First-principles data

We ran PET-OMat-S (machine-learned potential) on monoclinic HfTiSi<sub>2</sub> in P2<sub>1</sub>/m (+1% [010] uniaxial strain) and found that its total energy per atom referenced to zero strain is 0.937 meV per atom and its uniaxial stress σ (positive in tension) is 1.789 GPa.

We ran GGA-PBEsol on monoclinic LaYTa<sub>2</sub>O<sub>8</sub> in C2 (-0.8% isotropic strain within the (100) plane) and found that its total energy per atom referenced to zero strain is 1.549 meV per atom and its average in-plane normal stress (+ tensile, − compressive) is -2.160 GPa.

We ran Stillinger-Weber (force field) on hexagonal cadmium(II) sulfide (+2% isotropic strain within the (10-10) plane) and found that its total energy per atom referenced to zero strain is 8.022 meV per atom and its average in-plane normal stress (+ tensile, − compressive) is 2.523 GPa.

We ran rigid-ion Morse (force field) on GeSi3O8 in C2/m (-0.5% biaxial strain in the (001) plane) and found that its total energy per atom referenced to zero strain is 0.816 meV per atom and its average in-plane normal stress (+ tensile, − compressive) is -3.030 GPa.

When Ga6AlInP8 in Pm (-1.6% uniaxial strain along [010]) is calculated with CHGNet 0.3.0+D3(BJ) (machine-learned potential), the total energy per atom referenced to zero strain is 0.741 meV per atom and the uniaxial stress σ (positive in tension) is -0.684 GPa.

We ran SevenNet-l3i5 (machine-learned potential) on monoclinic MgZn<sub>3</sub>O<sub>4</sub> in Cm (+0.5% [001] uniaxial strain) and found that its total energy per atom referenced to zero strain is 0.109 meV per atom and its uniaxial stress σ (positive in tension) is 0.566 GPa.

When double perovskite Rb<sub>2</sub>AgSbCl<sub>6</sub> (+2.4% biaxial (111) strain at constant perpendicular cell length) is calculated with PET-MAD-S 1.6 (machine-learned potential), the total energy per atom referenced to zero strain is 6.169 meV per atom and the average in-plane normal stress (+ tensile, − compressive) is 1.293 GPa.

When MnFe2CoNi8 in Pmm2 (+0.8% biaxial strain in the (010) plane) is calculated with PET-OMat-S (machine-learned potential), the total energy per atom referenced to zero strain is 1.000 meV per atom and the average in-plane normal stress (+ tensile, − compressive) is 1.784 GPa.

When α-copper indium selenide (+2.25% shear, axes [100] and [001]) is calculated with r²SCAN, the total energy per atom referenced to zero strain is 1.285 meV per atom and the shearing stress (τ) is 0.746 GPa.

We ran GGA-PBE on monoclinic Sc<sub>2</sub>In<sub>2</sub>AlGaN<sub>6</sub> in Pm (+1% isotropic strain within the (010) plane) and found that its total energy per atom referenced to zero strain is 2.670 meV per atom and its average in-plane normal stress (+ tensile, − compressive) is 3.935 GPa.

We ran MACE-MPA-0 (machine-learned potential) on orthorhombic Zr<sub>3</sub>NbTi<sub>4</sub>Si<sub>8</sub> in Pmm2 (-0.8% isotropic strain within the (001) plane) and found that its total energy per atom referenced to zero strain is 1.903 meV per atom and its average in-plane normal stress (+ tensile, − compressive) is -2.408 GPa.

When monoclinic Sn<sub>3</sub>SiO<sub>8</sub> in C2/m (+0.5% isotropic strain within the (001) plane) is calculated with rigid-ion Morse (force field), the total energy per atom referenced to zero strain is 0.609 meV per atom and the average in-plane normal stress (+ tensile, − compressive) is 1.776 GPa.

When monoclinic RuPtNi<sub>2</sub>Ge<sub>4</sub> in Pm (+1.5% isotropic strain within the (010) plane) is calculated with LAK (remark: doubtful), the total energy per atom referenced to zero strain is 5.115 meV per atom.

We ran PET-OMat-S (machine-learned potential) on tetragonal Be<sub>12</sub>Co in I4/mmm (-1.5% biaxial (001) strain at constant perpendicular cell length) and found that its total energy per atom referenced to zero strain is 3.976 meV per atom and its average in-plane normal stress (+ tensile, − compressive) is -5.447 GPa.

We ran GGA-PBE on O3-NaScO<sub>2</sub> (+3% isotropic strain within the (0001) plane) and found that its total energy per atom referenced to zero strain is 19.50 meV per atom and its average in-plane normal stress (+ tensile, − compressive) is 8.458 GPa.

When zinc blende SiGe in F-43m (-0.8% isotropic strain within the (110) plane) is calculated with GGA-PBEsol, the total energy per atom referenced to zero strain is 1.683 meV per atom and the average in-plane normal stress (+ tensile, − compressive) is -1.522 GPa.